Computed values

## MgBe7S5Se3 (space group P3m1)
DFT-r2SCAN results
mass density: 3.064 g cm⁻³
avg. NN distance rNN: 2.154 Å
unit-cell edge length a: 3.582 Å
lattice parameter c: 23.64 Å
mean distance between the magnesium site and the 4 closest atoms: 2.362 Å

## GaTaO₄ (space group Pnc2)
rev-vdW-DF2 results
remark: doubtful: it includes the strain energy of another functional's geometry
formation enthalpy: -2.60 eV/atom

## Ga7P3Bi2Sb2 (space group R3m), on the lattice of In7P3Bi2Sb2
MS1 results
density of states within about 0.4 eV of the Fermi energy: 0.153 states/eV per atom

## TaOBr2I (space group C2/m)
rVV10 results
volume per atom: 28.0 Å³/atom

## ordered Cd₀.₅Hg₀.₅Se₀.₅Te₀.₅ (space group R3m), +3% biaxial strain parallel to (0001)
HSE12 results
calculated lowest direct band-gap energy E_dir: 0.500 eV
strain energy Es: 14.30 meV atom⁻¹
mean in-plane stress (negative in compression): 2.336 GPa

## zinc-blende MnN (space group F-43m)
DFT-HSE06 results
calculated lowest direct band-gap energy E_dir: 0.448 eV

## Ge5Si2C (space group P3m1), +1.5% uniaxial strain along [11-20]
GFN1-xTB (tight binding) results
remark: without LO-TO splitting
maximum zone-center phonon frequency (no LO-TO splitting): 700 cm-1

## L12 Ni₃Fe
DFT-HSE06 results
remark: without LO-TO splitting
maximum zone-center phonon frequency (no LO-TO splitting): 302 cm-1